Calculated properties

SnPt3S2Se6, atomically thin sheet by GGA-PBEsol => mixing energy relative to isostructural Pt2SSe3 and Sn2SSe3 sheets -8.215 meV atom⁻¹